First-principles data

Within HSE06, a defect pair of interstitial hydrogen and a chlorine dopant on a carbon site in 4H-silicon carbide (4H, quasi-cubic C site, q = +1, S = 1/2, approx. C1 symmetry) is found to have an integrated spin density summed over all C sites of 0.25 electrons, an integrated spin density summed over all Cl sites of 0.02 electrons, an integrated spin density summed over all H sites of 0.00 electrons and an integrated spin density summed over all Si sites of 0.72 electrons.

A defect pair of interstitial carbon and a substitutional germanium impurity in diamond cubic silicon (q = +1, S = 1/2, approximate Cs symmetry) was studied in PBEsol on HSE06 geometries (remark: sensitive to the k-mesh), where its integrated spin density summed over all C sites equals 0.19 electrons, its integrated spin density summed over all Ge sites equals 0.00 electrons and its integrated spin density summed over all Si sites equals 0.81 electrons.